| compound | symmetry | method | result |
|---|---|---|---|
| Li3YPdBi2 | R3m | r2SCAN+rVV10 | theoretical band gap 0.0 eV |
| NiAs-type ScTe | P63/mmc | r2SCAN | spin polarisation of the current, negative for the minority spin 0.0 %; lowest plasma frequency of any direction 2.66 eV; highest plasma frequency of any direction 3.80 eV; resistivity times mean free path 20.2 10⁻¹⁶ Ω m²; resistivity times mean free path, along the best axis 13.5 10⁻¹⁶ Ω m²; resistivity times mean free path, along the worst axis 26.8 10⁻¹⁶ Ω m² |
| orthorhombic O8Sr2Ti3 | Cmm2, No. 35 | r2SCAN | theoretical band gap 2.1 eV |
| orthorhombic HgIn5Ni6 | Pmmm, No. 47 | r2SCAN+rVV10 | magnetic moment 0.0 μB/atom |